Within transition-state theory on rev-vdW-DF2//r²SCAN+rVV10, the reaction Ru(acac)2(CO)2 → Ru(acac)(CO)2* + acac* (Ru(acac)2(CO)2 = bis(acetylacetonato)dicarbonylruthenium) on clean W(110) surface (in-plane cell area 1.48 nm², pressure of the gas 10 Pa) (remark: this method missed its lab check on sticking probabilities; crowded by its periodic images; the saddle covers only part of the step) is found to have a log10 of the reverse rate constant in s⁻¹ at 250 °C of 12.3.

The reaction HfCp(NMe2)3 → C11H22HfN3* + H* (by C-H scission; HfCp(NMe2)3 = (cyclopentadienyl)tris(dimethylamido)hafnium) at a full inhibitor layer of 1,3-dimethylimidazol-2-ylidene (bound by IMe → C5H7N2* + ½ H2; 3.8 per nm²), less one molecule per cell, on bare Ru(0001) (1.57 nm² cell, gas at 10 Pa) was studied in transition-state theory on rev-vdW-DF2//r²SCAN+rVV10 (remark: not checked against measurements; a product has no bond to the surface, and might desorb; with estimated vibrations), where its log10 of the reverse rate constant in s⁻¹ at 250 °C equals 9.0.

Within transition-state theory on optB88-vdW//r²SCAN+rVV10, the reaction CoCp(CO)2 → Co(CO)2* + C5H5* (CoCp(CO)2 = dicarbonyl(cyclopentadienyl)cobalt) on bare TiN(100) slab (in-plane cell area 1.16 nm², pressure of the gas 10 Pa) (remark: r2SCAN+rVV10 missed its lab check on sticking probabilities; a higher saddle may lie on the way; a lower path may exist; the saddle may be that of another motion) is found to have a log10 of the reverse rate constant in s⁻¹ at 250 °C of 11.6.

Within transition-state theory on r²SCAN+rVV10, the reaction O-H* + MoCl5 → O-MoCl4* + HCl on a-HfO2 with a surface OH coverage of 6.7 per nm² (in-plane cell area 1.19 nm², pressure of the gas 10 Pa) (remark: this method missed its lab check on sticking probabilities; one patch of a glass that a learned potential made; other bonds change too; the saddle may be that of another motion; with estimated vibrations) is found to have a log10 of the reverse rate constant in s⁻¹ at 250 °C of 10.6.